Simulation summary

crystal & space group & system & method & result \\
\hline
NiAl & Pm-3m & step along [1-11] on the (110) surface, unreconstructed, one layer high, from the vicinal (5 4 -1) surface with terraces 10.5 Å wide, mean over the Al atoms with 10 neighbours within 2.98 Å & GGA-PBEsol & outward displacement from the bulk site (normal to the vicinal surface) 0.08 Å; mean change in its bond lengths from the bulk 0.7 % \\
copper & Fm-3m & [11-2]-oriented open step edge on the (111) face, Cu atom coordinated by 11 atoms within 3.03 Å, non-reconstructed (132) vicinal with single-height steps separating terraces of width 5.0 Å & GGA-PBEsol & outward displacement from the bulk site (normal to the vicinal surface) 0.03 Å; mean change in its bond lengths from the bulk -0.3 %; centre of its occupied d states (relative to the Fermi level) -2.82 eV \\
TiN & Fm-3m & step along [010] on the (100) surface, unreconstructed, one layer high, from the vicinal (201) surface with terraces 4.2 Å wide, for the N atom with 5 neighbours within 2.53 Å & GGA-PBEsol & outward displacement from the bulk site (normal to the vicinal surface) 0.02 Å; mean change in its bond lengths from the bulk -2.3 % \\
ruthenium metal & P6$_{3}$/mmc & [0001]-oriented step edge on the (10-10) face, (6-1-50) vicinal slab, no reconstruction, step height 1 layer, terrace width 14.8 Å, short first interlayer spacing on the terrace, second-lowest-energy step-edge termination (PBEsol), minimum coordination number 5 at Ru, evaluated at the Ru site of coordination number 5 within 3.15 Å & GGA-PBEsol & outward displacement from the bulk site (normal to the vicinal surface) -0.32 Å; mean change in its bond lengths from the bulk -4.6 %; centre of its occupied d states (relative to the Fermi level) -2.50 eV \\
Ir & Fm-3m & kink in the B step (close-packed, with a triangular microfacet) on the (111) surface, unreconstructed, from the vicinal (13 15 7) surface with kinks 9.5 Å apart and terraces 7.8 Å wide, for the Ir atom with 10 neighbours within 3.25 Å & GGA-PBEsol & outward displacement from the bulk site (normal to the vicinal surface) 0.03 Å; mean change in its bond lengths from the bulk 0.1 %; centre of its occupied d states (relative to the Fermi level) -3.30 eV \\
ruthenium aluminide & Pm-3m & [001]-oriented step edge on the (110) face, (430) vicinal, 14.7 Å terraces, step height 1 layer, no reconstruction, 2nd-lowest-energy edge termination (PBEsol, midpoint μ), min. CN = 8 at Ru, Al deficit 0.5 atoms/period vs bulk + terraces, mean of Al sites with CN = 10 (r$_{cut}$ = 3.09 Å) & GGA-PBEsol & outward displacement from the bulk site (normal to the vicinal surface) -0.01 Å; mean change in its bond lengths from the bulk 0.3 % \\
nickel disilicide & - & B step edge (close-packed, triangular microfacet) on the (111) face, fluorite structure, unreconstructed, terrace ending in a whole Si-Ni-Si layer, one layer high, from the vicinal (221) surface with terraces 11.0 Å wide, second lowest-energy edge termination in PBEsol at midway chemical potentials, whose least coordinated atom is Ni with 4 neighbours, with 1 fewer Si atom per period than the crystal and its terraces would have, mean over the Si atoms with 6 neighbours within 2.80 Å & GGA-PBEsol & outward displacement from the bulk site (normal to the vicinal surface) -0.08 Å; mean change in its bond lengths from the bulk -1.5 % \\
molybdenum disilicide & - & [1-10]-oriented step edge on the (110) face, C11b structure, unreconstructed, one layer high, from the vicinal (1 1 -1) surface with terraces 7.8 Å wide, lowest-energy edge termination in PBEsol at midway chemical potentials, whose least coordinated atom is Si with 5 neighbours, with 1 more Si atom per period than the crystal and its terraces would have, for the Si atom with 7 neighbours within 3.13 Å & GGA-PBEsol & outward displacement from the bulk site (normal to the vicinal surface) -0.06 Å; mean change in its bond lengths from the bulk -1.5 % \\
molybdenum & Im-3m & step along the [0-11] direction, of the type produced by an offcut toward (100), on the (211)-oriented surface, stepped (311) face without reconstruction, monolayer steps, 7.2 Å terrace width, mean of the 12-coordinate Mo atoms counting bonds up to 3.25 Å & GGA-PBEsol & outward displacement from the bulk site (normal to the vicinal surface) 0.04 Å; mean change in its bond lengths from the bulk -0.8 %; centre of its occupied d states (relative to the Fermi level) -2.58 eV \\
CoSi2 & - & B step (close-packed, with a triangular microfacet) on the (111) surface, fluorite structure, unreconstructed, terrace ending in a whole Si-Co-Si layer, one layer high, from the vicinal (221) surface with terraces 10.8 Å wide, third lowest-energy edge termination in PBEsol at midway chemical potentials, whose least coordinated atom is Co with 4 neighbours, with 1 fewer Si atom per period than the crystal and its terraces would have, for the Co atom with 4 neighbours within 2.76 Å & GGA-PBEsol & outward displacement from the bulk site (normal to the vicinal surface) -0.08 Å; mean change in its bond lengths from the bulk -3.3 %; centre of its occupied d states (relative to the Fermi level) -1.69 eV \\
scandium trialuminide & - & [11-2]-oriented open step edge on the (111) face, L12 structure, unreconstructed, one layer high, from the vicinal (132) surface with terraces 5.8 Å wide, lowest-energy edge termination in PBEsol at midway chemical potentials, whose least coordinated atom is Sc with 6 neighbours, with 0.33 more Sc atoms per period than the crystal and its terraces would have, mean over the Al atoms with 8 neighbours within 3.46 Å & GGA-PBEsol & outward displacement from the bulk site (normal to the vicinal surface) 0.06 Å; mean change in its bond lengths from the bulk -0.1 % \\
aluminum & Fm-3m & [010]-oriented step edge on the (100) face, Al atom coordinated by 8 atoms within 3.41 Å, non-reconstructed (301) vicinal with single-height steps separating terraces of width 6.0 Å & GGA-PBEsol & outward displacement from the bulk site (normal to the vicinal surface) 0.00 Å; mean change in its bond lengths from the bulk -0.2 % \\
WSi2 & - & step along [1-10] on the (110) surface, C11b structure, unreconstructed, one layer high, from the vicinal (3 3 -2) surface with terraces 11.7 Å wide, second lowest-energy edge termination in PBEsol at midway chemical potentials, whose least coordinated atom is Si with 5 neighbours, stoichiometric, mean over the Si atoms with 8 neighbours within 3.13 Å & GGA-PBEsol & outward displacement from the bulk site (normal to the vicinal surface) 0.01 Å; mean change in its bond lengths from the bulk -0.1 % \\
rhodium metal & Fm-3m & {100}-microfaceted close-packed step (A step) on the (111) surface, stepped (335) face without reconstruction, monolayer steps, 8.5 Å terrace width, mean of the 9-coordinate Rh atoms counting bonds up to 3.20 Å & GGA-PBEsol & outward displacement from the bulk site (normal to the vicinal surface) -0.06 Å; mean change in its bond lengths from the bulk -0.9 %; centre of its occupied d states (relative to the Fermi level) -2.62 eV \\